First-principles data

Xe (111) (Fm-3m)/SrMg2As2 (0001) (P-3m1)
functional: r2SCAN+rVV10
interfacial work of separation: 0.171 J/m^2
shortest interatomic distance across the interface: 3.43 angstrom
interface dipole potential: -0.854 eV

Si (110) (Fd-3m)/CaCN2 (01-12) (R-3m), coincidence cell 2
functional: r2SCAN+rVV10
interfacial work of separation: 1.11 J/m^2
shortest interatomic distance across the interface: 2.00 angstrom
interface dipole potential: 3.35 eV

PtF4 (010) (Fdd2)/SnSe (100) (Pnma)
functional: r2SCAN+rVV10
interfacial work of separation: 1.42 J/m^2
shortest interatomic distance across the interface: 1.94 angstrom
interface dipole potential: 4.51 eV

GaN (110) (F-43m)/ZnS (110) (F-43m)
functional: r2SCAN+rVV10
interfacial work of separation: 0.869 J/m^2
shortest interatomic distance across the interface: 2.03 angstrom
interface dipole potential: -0.460 eV

TaSe3 (001) (P2_1/m)/W5Si3 (101) (I4/mcm)
functional: r2SCAN+rVV10
interfacial work of separation: 1.90 J/m^2
shortest interatomic distance across the interface: 2.52 angstrom
work function difference (TaSe3 minus W5Si3): 1.17 eV

CoAl (110)/Nb2C (01−11)
functional: r2SCAN+rVV10
interfacial work of separation: 3.56 J/m^2
Wad (capped at 2γ_metal): 3.56 J/m^2
contact angle θ: 70.7 degrees
equilibrium interfacial distance d0: 2.02 angstrom

BaZrO3 (110) (Pm-3m)/SiB3 (100) (Imma), coincidence cell 2
functional: r2SCAN+rVV10
interfacial work of separation: 2.44 J/m^2
shortest interatomic distance across the interface: 1.42 angstrom
interface dipole potential: -1.87 eV

Rb2S3 (110) (Cmc2_1)/SrV2O6 (100) (Pnma)
functional: r2SCAN+rVV10
interfacial work of separation: 0.275 J/m^2
shortest interatomic distance across the interface: 2.79 angstrom
interface dipole potential: -2.79 eV

SrMoO4 (001) (I4_1/a)/Sb2S3 (100) (Pnma)
functional: r2SCAN+rVV10
interfacial work of separation: 0.268 J/m^2
shortest interatomic distance across the interface: 2.73 angstrom
interface dipole potential: -0.0594 eV

P63/mmc Mg(0001) on Pm-3m ErMg(100)
functional: r2SCAN+rVV10
interfacial work of separation: 1.65 J/m^2
shortest interatomic distance across the interface: 3.12 angstrom
work function difference (Mg minus ErMg): 0.790 eV

ZrTe (10-11) (P-6m2)/CaO (100) (Fm-3m), coincidence cell 2
functional: r2SCAN+rVV10
remark: this method failed a lab check: work of separation
interfacial work of separation: 1.03 J/m^2

YB6 (110) (Pm-3m)/KMgF3 (100) (Pm-3m)
functional: r2SCAN+rVV10
remark: this method failed a lab check: work of separation
interfacial work of separation: 0.817 J/m^2